RbKCl2 (R-3m), (11-20) surface, 11.3 Å film by rSCAN -> CBM depth below vacuum 1.03 eV
TiO2, (110) thin film, about 10 Å thick by DFT-PBE -> CBM depth below vacuum 6.03 eV
HgZnSeTe (P3m1), (11-20) surface, 8.6 Å film by PBEsol+D3(BJ) -> CBM depth below vacuum 4.35 eV
In5P4As (R3m), (11-20) surface, 4.2 Å film by DFT-PBE -> CBM depth below vacuum 3.57 eV